Crystal	Space group	System	Theory	Remark	Result
interstitial O in amorphous In-Ga oxide (In:Ga = 1:5)	-	at a site where it rests at charge 0 as a peroxide ion, with O bonded to Ga at 1.88 Å, Ga at 1.96 Å, and O bonded to Ga at 1.87 Å	HISS	a learned potential made the glass; not checked against measurements, and a related check on crystals missed; a single hole may be bound too weakly; one site in one model	effective correlation energy U -0.94 eV
(101)-oriented α-cristobalite SiO2 capped with 4.9 NH2 per nm² of surface	-	reaction N-H* + MoCl5 → N-MoCl4* + HCl, 1.63 nm² cell	rev-vdW-DF2//r²SCAN+rVV10	not checked against measurements; the adsorbed by-product has given its proton to another atom; the slab has a lower form; the surface is metastable, as it has a lower form	reaction energy (from the separated reactants to the adsorbed products) -1.11 eV; desorption energy of the gaseous product 0.76 eV
θ-Al2O3	C2/m	vacancy of O, charge +1, spin 1/2, on the O site with 3 Al at a mean 1.83 Å, about Cs symmetry, nucleus: O with 4 Al at 1.77 to 1.99 Å, 1.77 Å from the atom with the most spin	HSE06	this charge is never the stable one	isotropic ¹⁷O hyperfine coupling a -14.8 MHz; axial ¹⁷O hyperfine coupling b (A∥ = a + 2b) -3.02 MHz; quadrupole coupling eQVzz/h of ¹⁷O -1.19 MHz; field-gradient asymmetry η 0.17; net spin on the atom (in its Voronoi cell) 0.017 electrons; net s spin on the atom (in its PAW sphere) 0.002 electrons
hydroxylated monoclinic HfO2(-111) surface (2.3 terminal OH/nm², 2.3 bridging OH/nm²)	-	Si atom (in ClSi; bonded to Cl, and to 2 O of the surface) of reacted SiCl2 (split into ClSi (on Hf and O) and Cl (on Hf)), coverage 0.76 per nm²	HSE06 ΔSCF on r²SCAN+rVV10 geometries	its lab check passed, but had no case like this; other products may be lower	core-level Si 2p3/2 binding energy (from the vacuum level of the adsorbate-free surface, calibrated to one measured line) 106.79 eV
reaction 2 AlH3(N(CH3)3)(g) + 2 MoOCl4(g) → Mo(s) + MoO2Cl2(g) + 2 AlCl3(g) + 2 N(CH3)3(g) + 3 H2(g)	-	-	rev-vdW-DF2	this method missed its lab check, putting depositions too far uphill	electronic reaction energy -4.88 eV; reaction free energy with each gas at 1 bar (200 °C) -7.55 eV; reaction free energy with each gas at 1 bar (300 °C) -8.07 eV; reaction free energy with each gas at 1 bar (400 °C) -8.58 eV
InGaZnO4 (amorphous)	-	In atom (neighbours O at 2.09, 2.12, 2.13, 2.18 and 2.27 Å; nearest metal Ga at 3.06 Å; 4.82 Å from the defect) at an O vacancy (charge +1; the missing O was bonded to 3 In and 1 Zn; nearest metals In at 1.8 Å, Zn at 1.9 Å, In at 2.5 Å, In at 2.6 Å and Ga at 3.5 Å)	HSE06 on r²SCAN geometries	not checked against measurements; a learned potential made the glass; this method's Ga and In couplings were 30 to 70% too small in two measured radicals; the isotropic part lacks core polarization; this form is never the stable one in HSE06	isotropic ¹¹⁵In hyperfine coupling 40.8 MHz; principal ¹¹⁵In hyperfine value (smallest in size) 39.3 MHz; principal ¹¹⁵In hyperfine value (middle in size) 39.5 MHz; principal ¹¹⁵In hyperfine value (largest in size) 43.5 MHz
Y in place of Hf paired with a vacancy of O at the head-to-tail 90° domain wall on (011) in polar orthorhombic (Pca21) Hf0.5Zr0.5O2	-	a twin that exchanges b and c, by the operation (a,c,b), cations ordered in planes that alternate along a, charge +1, defect at (0, 0, 0) and (0.25, -0.25, -0.25) of the non-polar parent's cell, 3-fold O site, one defect per 75 Å² of wall, wall moving with oxygen staying in its cation tetrahedron	LDA on r²SCAN+rVV10 geometries	not checked against measurements; the periodic cell distorts the wall's potential step; the wall slides freely from some places; only estimated from the clean wall's barrier; uncorrected for its images' field, which can attract the wall	highest overall climb for the wall to pass the defect (easier direction) 0.745 eV; highest overall climb for the wall to pass the defect (harder direction) 0.746 eV
rhodium	#225	in tension along [111], other stresses relaxed	r2SCAN	run without spin, though a magnetic state lies lower at the highest stress; past the first instability in r2SCAN	lowest phonon frequency (over a small supercell's wavevectors without the translations, negative if imaginary, at 10% tensile strain) -1.25 THz; lowest phonon frequency (over a small supercell's wavevectors without the translations, negative if imaginary, at 17.5% tensile strain) -3.39 THz
sinoite (disilicon dinitride oxide)	-	B on the Si site, charge +1, spin 1, about C1 symmetry, nucleus: O with 1 B at 1.42 Å and 1 Si at 1.64 Å, 2.49 Å from the atom with the most spin	HSE06	-	principal ¹⁷O hyperfine value (smallest in size) -5.51 MHz; principal ¹⁷O hyperfine value (middle in size) -14.7 MHz; principal ¹⁷O hyperfine value (largest in size) -18.4 MHz; core-polarization part of the isotropic ¹⁷O hyperfine coupling 5.86 MHz
diamond cubic Si	Fd-3m	interstitial vanadium (V, which isn't a vacancy)	HSE06	a lower state may be missing; this method missed its lab check	highest stable charge 2 e; lowest stable charge 0.00 e
clean Si(001)-(2×1)	-	reaction SbH3(g) → SbH2* + H* (dissociative adsorption; SbH2 goes to the Ge atom and H to the Si atom) at neighbouring atoms of two dimers in one row (bare Si and bare Ge), 2.36 nm² cell	r²SCAN+rVV10	not checked against measurements; the adsorbed state is at another site	adsorption energy before reaction (negative if bound) -1.02 eV
WAl5	#182	W_Al-V_Al pair	PBEsol	the same calculation in r2SCAN missed its lab check on diffusion in compounds	effective formation energy (stoichiometric crystal at 300 °C) 2.73 eV
Al3Sc (L12, Cu3Au structure type), Σ5 (310)[001] symmetric tilt GB, S on Al site	-	one solute atom per 1.06 nm²	RPBE	not checked against measurements	Rice-Wang change in the work of separation per solute atom (negative if embrittling) (solute at its most stable site on either fracture surface) -1.21 eV
gas-phase dissociation InCl(OiPr)⁺ → In(OiPr) + Cl⁺	-	-	ωB97M-V//ωB97X-D3(BJ)	not checked against measurements; the ion is at best metastable	dissociation energy at 0 K 7.59 eV
a-SiC:H with 42 at.% H (modeled as Si40C44H60)	-	reaction Si-H + HF → Si-F + H2 of one molecule with one Si-H bond, mean over 3 typical bonds	r²SCAN+rVV10	this method missed its lab check on reaction energies; the glass is a bond-switching model	reaction energy (from the free gas and the empty glass, with the by-product removed to the gas, negative if favourable) -1.36 eV
alpha-quartz germanium dioxide	-	B on the Ge site, charge +1, spin 1, about C1 symmetry, nucleus: O with 1 B at 1.38 Å and 1 Ge at 1.76 Å, 2.38 Å from the atom with the most spin	HSE06	a lower, rearranged state exists	isotropic ¹⁷O hyperfine coupling a -6.22 MHz; axial ¹⁷O hyperfine coupling b (A∥ = a + 2b) 3.23 MHz; quadrupole coupling eQVzz/h of ¹⁷O -7.20 MHz; field-gradient asymmetry η 0.46; net spin on the atom (in its Voronoi cell) 0.076 electrons; net s spin on the atom (in its PAW sphere) 0.002 electrons
gaseous SeCl3⁺	-	singlet, cation of: selenium trichloride	ωB97X-D3(BJ)	-	Se-Cl distance (center to ligand) 2.088 Å; Cl-Se-Cl angle 101 degrees
reactant complex of the gas-phase abstraction Cu(iPr-amd) + CH3 → Cu(CH3CH(CH3)NC(CH3)NC(CH3)CH3) + CH4	-	doublet; iPr-amd: N,N'-diisopropylacetamidinate	ωB97X-D3(BJ)	-	C-H distance (bond that the reaction breaks) 1.14 Å; C-H Mayer bond order (bond that the reaction breaks) 0.80; C-H distance (bond that the reaction forms) 2.86 Å; C-H Mayer bond order (bond that the reaction forms) 0.00
the reactant complex of the gas-phase insertion MoO2Cl2 + SiCl2 → MoO2(SiCl3)Cl	-	singlet	ωB97X-D3(BJ)	-	entropy at 298 K and 1 bar relative to the separated reactants -170.5 J/(mol K); Mo-Cl distance (additional bond between the two reactants) 2.74 Å; Mo-Cl Mayer bond order (additional bond between the two reactants) 0.44; O-Si distance (additional bond between the two reactants) 1.90 Å; O-Si Mayer bond order (additional bond between the two reactants) 0.60; total Hirshfeld charge on the first reactant's atoms 0.12 e
wurtzite-type GaN with zinc substituted on 25% and hafnium on 25% of the cation sites	-	stress-free, one quasi-random Ga24Zn12Hf12N48 cell	r²SCAN+rVV10	the same calculation in HSE06 missed its lab check	calculated band gap (counting any defect levels) 1.70 eV
substoichiometric polar Pca2_1 Hf0.5Zr0.5O2 with uncompensated oxygen vacancies occupying 1.56% of the O sublattice	-	stress-free, one quasi-random Hf16Zr16O63 cell, single domain, axis 1 the long one and 3 along the polarization as counted from fluorite	HSE06	not checked against measurements	piezoelectric constant d33 -2.2 pm/V; piezoelectric constant d31 -3.5 pm/V; piezoelectric constant d32 -1.9 pm/V; piezoelectric constant d15 -3.3 pm/V; piezoelectric constant d24 6.2 pm/V; piezoelectric constant d33,f of a clamped film (along c) -3.80 pm/V
CH3C(CH)O* → CH3CO* + CH* on W(110)	-	-	harmonic transition-state theory on optB88-vdW//rev-vdW-DF2	the same calculation in rev-vdW-DF2 missed its lab check on barriers	log10 of the forward rate constant in s⁻¹ (200 °C) 7.8; log10 of the forward rate constant in s⁻¹ (300 °C) 8.7; log10 of the forward rate constant in s⁻¹ (400 °C) 9.4; log10 of the backward rate constant in s⁻¹ (300 °C, per site at unit coverages) 0.7
amorphous In-Ga-Zn oxide (In:Ga:Zn = 10:1:1)	-	O atom (bonded to 3 In and 1 Zn; to 2 In and 1 Zn without the defect; 2.65 Å from the defect) at interstitial H (charge -1; as H on metal; nearest metals Zn at 1.8 Å, In at 2.0 Å, In at 2.1 Å, Zn at 3.2 Å and In at 3.3 Å)	r2SCAN	such values missed their lab check; a learned potential made the glass; usually not the lowest form at this charge	quadrupole coupling C_Q of ¹⁷O 2.41 MHz; field-gradient asymmetry η 0.59
Σ17 (530)[001] symmetric tilt grain boundary in rock-salt TiN	-	-	PBEsol + Landauer transport	the same calculation in r2SCAN missed its lab check on pure metals' clean boundaries	specific resistance 0.855 fΩ m²; mean electron reflection probability 51.3 %; Landauer conductance per area 0.6004 ×10¹⁵ S/m²
(0001) surface of β-Si3N4 covered by 6.0 NH2 and 6.0 NH per nm²	-	reaction N-H* + Hf(OMe)4 → N-Hf(OMe)3* + MeOH (first ligand exchange), 1.50 nm² cell	rev-vdW-DF2//r²SCAN+rVV10	r2SCAN+rVV10 missed its lab check on barriers	activation barrier (from the adsorbed state) 0.76 eV; transition-state energy (relative to the separated reactants) -0.25 eV; reverse barrier (from the adsorbed products) 0.30 eV; overall barrier (largest rise from any state to a later one, desorption included) 1.20 eV
wurtzite aluminum nitride	#186	Zr on the Al site, net spin 0 μB at charge +1 and 1 μB at charge 0	DD-r²SCAN	-	transition level above valence band (+1/0) 5.10 eV; transition level below conduction band (+1/0) 1.55 eV
reaction of the silicon oxynitride model cluster Si(NH2)(OH)2-OSiH3 with HF in water to break the Si–O bond	-	3 further explicit waters, etchant at 1 mol/L, associative path	PBE0-D3(BJ)/SMD//B3LYP-D4	this method missed its lab check; the change with temperature is unreliable; probably overstates the barrier, as another protonated group would leave first	log10 of the Eyring rate per bond in s⁻¹ (80 °C, 1 mol/L of etchant) 1.5
free pair of neutral magnesium and phosphorus atoms	-	lowest electronic state found, positive if the P end is positive	scalar-relativistic r²SCAN	-	dipole moment (0.9 Å apart) -1.99 D; dipole moment (1 Å apart) -2.06 D; dipole moment (1.1 Å apart) -2.20 D; dipole moment (1.2 Å apart) -2.49 D; dipole moment (1.3 Å apart) -2.97 D; dipole moment (1.4 Å apart) -3.60 D
reaction cyclo[C(CH(CH3)2)CHCH2C(CH3)CHCH]* → cymene* + H* on Ru(10-11)	-	cymene: p-cymene	harmonic transition-state theory on RPBE//rev-vdW-DF2	the saddle is mainly another motion than the bond's breaking	log10 of the forward rate constant in s⁻¹ (200 °C) 9.5; log10 of the forward rate constant in s⁻¹ (300 °C) 10.1; log10 of the forward rate constant in s⁻¹ (400 °C) 10.6; log10 of the backward rate constant in s⁻¹ (300 °C, per site at unit coverages) 2.2
aqueous cleavage of the B-O bond of [B(OH)3-OH]⁻ by H2O2 (keeping its O-O bond)	-	3 further explicit waters, etchant at 1 mol/L, dissociative path	DLPNO-CCSD(T)/CBS//B3LYP-D4 plus ωB97M-V/SMD solvation	this method missed its lab check	Gibbs energy of the reactant complex relative to the separated reactants (25 °C) 8.6 kJ/mol; Gibbs energy of the first transition state relative to the separated reactants (B-O breaks and H transfer, 25 °C) 55.0 kJ/mol; Gibbs energy of the intermediate relative to the separated reactants (with the bond broken and nothing in its place, 25 °C) 14.6 kJ/mol; Gibbs energy of the second transition state relative to the separated reactants (B-O forms, 25 °C) 40.7 kJ/mol; Gibbs energy of the product complex relative to the separated reactants (25 °C) 0.8 kJ/mol
Si in place of one Rh atom 4.3 Å below the Al/Rh-terminated RhAl(110) surface	-	-	RPBE on rescaled rev-vdW-DF2 geometries	the same calculation in rev-vdW-DF2 missed its lab check on pure metals	substitution energy (Si taken from solid Si, Rh returned to solid Rh) 3.37 eV
In2O3 (amorphous)	-	O atom (bonded to 3 In; 3.36 Å from the defect) at an O vacancy (charge 0; the missing O was bonded to 3 In; nearest metals In at 1.8 Å, In at 1.8 Å, In at 2.5 Å, In at 3.4 Å and In at 3.7 Å)	r2SCAN	such values missed their lab check; a learned potential made the glass	quadrupole coupling C_Q of ¹⁷O 4.59 MHz; field-gradient asymmetry η 0.67